Task: estimate the rev-vdW-DF2 result for solid Rh(C13H19)(cod) (C13H19 has SMILES C=C(C)[CH-]C1=CCC2CC1C2(C)C) (molecular crystal, space group P21, 4 formula units per primitive cell, hypothetical packing copied from the Ir analogue).
Answer: density 1.477 g/cm³ and lattice constant along the unique axis 24.232 Å